Computed values

Within harmonic transition-state theory on rev-vdW-DF2, the reaction Ru(CH3C(O)CHC(CH2)O)(acac)* → Ru(acac)* + CH3C(O)CHC(CH2)O* on Ru(10-15) (acac: acetylacetonate) (remark: this method missed its lab check on barriers) is found to have a log10 k_f(200 °C) in s⁻¹ of 2.8, a log10 k_f(300 °C) in s⁻¹ of 4.7, a log10 k_f(400 °C) in s⁻¹ of 6.1 and a common logarithm of the rate constant of the back reaction in s⁻¹ per site, at 300 °C and unit coverages of 2.8.